Computed values

- Hf2TiCoV4Ge4 (space group Amm2), at 10 GPa: PET-OMat-S (machine-learned potential) (remark: without LO-TO splitting) top zone-centre optical mode 350 cm⁻¹
- Cu6In2N (space group Fm-3m): PBEsol (remark: doubtful: two programs disagree under PBEsol; without LO-TO splitting) top zone-centre optical mode 390 cm⁻¹
- TaNb2Mo2Rh (space group I4mm), at 8 GPa: PBEsol (remark: without LO-TO splitting) top zone-centre optical mode 270 cm⁻¹
- MgTiSe3 (space group R-3): PET-OMat-S (machine-learned potential) (remark: without LO-TO splitting) top zone-centre optical mode 283 cm⁻¹
- Sc2HfIr2 (space group P-3m1): r²SCAN (remark: without LO-TO splitting) top zone-centre optical mode 260 cm⁻¹
- Zn4SeSPo2 (space group I-4): r²SCAN (remark: without LO-TO splitting) top zone-centre optical mode 279 cm⁻¹
- AlNO4 (space group P21): HSE06 (remark: without LO-TO splitting) top zone-centre optical mode 1183 cm⁻¹
- CdAg6Al (space group P4/mmm): PBEsol (remark: without LO-TO splitting) top zone-centre optical mode 206 cm⁻¹